Calculated properties

Crystal & Symmetry & System & Method & Remark & Formation energy E$_{f}$ [eV] \\
\hline
Mo$_{2}$VSnS$_{8}$ & P3m1, #156 & neutral molybdenum vacancy defect (site 2 of 2), 36-atom host supercell, chemical potentials taken from the elemental phases & r²SCAN & doubtful: it includes the strain energy of another functional's geometry & 5.94 \\
FeRh$_{4}$AuGa$_{2}$ & P4/mmm, #123 & neutral gold vacancy defect, 32-atom host supercell, chemical potentials taken from the elemental phases & WC & doubtful: it includes the strain energy of another functional's geometry & 1.39 \\
NpGe3 & P4/mmm & neutral Np vacancy, 32-atom cell, Ge-rich & HSE & doubtful: it includes the strain energy of another functional's geometry & 2.61 \\
Y5Ni2As & Fmmm & neutral As interstitial, 32-atom cell, from the pure elements & HSE & doubtful: it includes the strain energy of another functional's geometry & -2.12 \\
SnPtS$_{3}$Te & Cm, #8 & neutral sulfur vacancy defect (site 3 of 6), 24-atom host supercell, chemical potentials taken from the elemental phases & PET-OMAD-S (machine-learned potential) & doubtful: it includes the strain energy of another functional's geometry & 1.71 \\
Ag$_{2}$CuSnTe$_{4}$ & I$\bar{4}$2m, #121 & neutral interstitial hydrogen atom, 32-atom host supercell, chemical potentials taken from the elemental phases & LDA & doubtful: it includes the strain energy of another functional's geometry & 0.16 \\
Zr$_{2}$TiN & Immm, #71 & neutral native titanium interstitial, 36-atom host supercell, chemical potentials taken from the elemental phases & GGA-PBEsol & - & 3.67 \\
SrTa$_{2}$O$_{6}$ & P4/mmm, #123 & neutral strontium vacancy defect, 36-atom host supercell, chemical potentials taken from the elemental phases & GGA-PBEsol & - & 9.24 \\
LiCa$_{2}$TcH$_{6}$ & Fm$\bar{3}$m, #225 & neutral technetium-on-lithium antisite defect, 40-atom host supercell, chemical potentials taken from the elemental phases & r²SCAN+rVV10 & - & 2.23 \\
NbNiSn & F$\bar{4}$3m, #216 & neutral nickel vacancy defect, 24-atom host supercell, chemical potentials taken from the elemental phases & GGA-PBEsol & - & 1.04 \\
MnGa$_{2}$SbO$_{8}$ & Cmmm, #65 & neutral oxygen vacancy defect (next to 2 Ga and 1 Sb), 24-atom host supercell, chemical potentials taken from the elemental phases & GGA-PBEsol & - & 1.22 \\
SrIrNiZn & R3m, #160 & neutral zinc vacancy defect, 32-atom host supercell, chemical potentials taken from the elemental phases & r²SCAN+rVV10 & - & 1.51 \\
Na2MnSnSe4 & P-4 & neutral Na vacancy (site 1 of 2), 32-atom cell, from the pure elements & r²SCAN+rVV10 & doubtful: it includes the strain energy of another functional's geometry & 2.90 \\
ordered Cd$_{0.5}$Hg$_{0.5}$Te & P3m1, #156 & neutral cadmium-on-tellurium antisite defect (site 6 of 6), 36-atom host supercell, chemical potentials taken from the elemental phases & BEEF-vdW & doubtful: it includes the strain energy of another functional's geometry & 1.66 \\
AlB$_{6}$P$_{5}$As$_{2}$ & Cm, #8 & neutral aluminum-on-phosphorus antisite defect (site 2 of 5), 42-atom host supercell, chemical potentials taken from the elemental phases & HSE & doubtful: it includes the strain energy of another functional's geometry & 1.98 \\
RuCu$_{8}$Al$_{3}$ & P3m1, #156 & neutral copper vacancy defect (site 6 of 8), 36-atom host supercell, chemical potentials taken from the elemental phases & r²SCAN+SOC & doubtful: it includes the strain energy of another functional's geometry & 0.46 \\
GeS & - & neutral sulfur vacancy defect in a sheet, supercell of 32 atoms, under germanium-rich conditions & PET-OMat-S (machine-learned potential) & - & 1.84 \\
InGa$_{5}$AsSb$_{5}$ & P2, #3 & neutral gallium vacancy defect (site 1 of 3), 24-atom host supercell, chemical potentials taken from the elemental phases & OFR2 & doubtful: it includes the strain energy of another functional's geometry & 2.14 \\
Ba2RuAlO6 & R-3m & neutral O vacancy (site 2 of 2), 40-atom cell, from the pure elements & r²SCAN & not the ground state & 3.69 \\
FePd$_{9}$Ag$_{2}$ & P4/mmm, #123 & neutral iron-on-silver antisite defect, 24-atom host supercell, chemical potentials taken from the elemental phases & r²SCAN+rVV10 & doubtful: it includes the strain energy of another functional's geometry & -0.23 \\
Ga3AlP2As2 & Cmm2 & neutral Ga-on-As antisite, 32-atom cell, from the pure elements & PET-OMat-S (machine-learned potential) & - & 2.29 \\
InGa$_{5}$AlAs$_{7}$ & R3m, #160 & neutral arsenic vacancy defect (site 4 of 7), 42-atom host supercell, chemical potentials taken from the elemental phases & r²SCAN & doubtful: the cells may differ in a second way, such as a distortion that only some of them made, so their differences needn't come from the stated change & 3.55 \\
Pd$_{6}$CuGa & P4/mmm, #123 & neutral interstitial carbon atom, 32-atom host supercell, chemical potentials taken from the elemental phases & MS-PBEl & doubtful: it includes the strain energy of another functional's geometry & 1.86 \\
Sr$_{4}$Ti$_{4}$O$_{11}$ & Pmm2, #25 & neutral oxygen vacancy defect (site 5 of 5), 38-atom host supercell, chemical potentials taken from the elemental phases & GGA-PBEsol & - & 5.75 \\
PdAu$_{6}$Cu & P4/mmm, #123 & neutral interstitial oxygen atom, 32-atom host supercell, chemical potentials taken from the elemental phases & MACE-MPA-0 (machine-learned potential) & - & 1.05 \\
Ca$_{6}$Zn$_{5}$Sn & Immm, #71 & neutral calcium vacancy defect (next to 6 Ca, 2 Sn and 6 Zn), 24-atom host supercell, chemical potentials taken from the elemental phases & GGA-PBEsol & - & 1.53 \\
ScHf$_{4}$N$_{5}$ & R$\bar{3}$m, #166 & neutral hafnium vacancy defect (site 1 of 2), 30-atom host supercell, chemical potentials taken from the elemental phases & HSE & doubtful: it includes the strain energy of another functional's geometry & 1.89 \\
CrSnO$_{2}$ & P6$_{3}$/mmc, #194 & neutral native chromium interstitial, 32-atom host supercell, chemical potentials taken from the elemental phases & r²SCAN & - & 2.94 \\
RhPtGa4 & P4/mmm & neutral Pt-on-Rh antisite, 48-atom cell, from the pure elements & r²SCAN+SOC & - & -0.43 \\
NbCrN & P4/nmm, #129 & neutral native nitrogen interstitial, 24-atom host supercell, chemical potentials taken from the elemental phases & OFR2 & doubtful: it includes the strain energy of another functional's geometry & -0.20 \\
Ba2Sn3S8 & C2/m & neutral Sn vacancy (site 2 of 2), 26-atom cell, from the pure elements & r²SCAN & - & 2.47 \\
Pb$_{3}$CdSn$_{2}$S$_{6}$ & P$\bar{1}$, #2 & neutral lead vacancy defect (site 2 of 2), 36-atom host supercell, chemical potentials taken from the elemental phases & PET-OMat-S (machine-learned potential) & - & 1.18 \\